Simulation summary

Compound, Case, Theory, Remark, ¹⁷O quadrupole coupling C_Q (eQV_zz/h) [MHz], EFG asymmetry parameter η
low-density a-InGaZnO4 (ρ = 5.53 g/cm³), "O atom (bonded to 1 In, 1 Ga and 2 Zn; 3.21 Å from the defect) at an O vacancy holding two H (charge +2; as one H on metal and a hydroxyl; the missing O was bonded to 3 In and 1 Ga; nearest metals Ga at 1.9 Å, In at 2.3 Å, In at 2.4 Å, In at 2.6 Å and In at 3.5 Å)", r²SCAN, such values missed their lab check; a learned potential made the glass; includes a lasting rearrangement of the glass, 1.64, 0.64